Calculated properties

Q: What does r²SCAN with HSE06 band edges give for a H interstitial defect (H_i) in titania-II (at the chemical potential limit most favorable to the defect) (remark: further charges may be stable)?
A: The formation energy (charge +1, Fermi level at VBM) is -2.27 eV, the formation energy (charge 0, Fermi level at VBM) is 1.49 eV and the formation energy (charge -1, Fermi level at VBM) is 6.54 eV.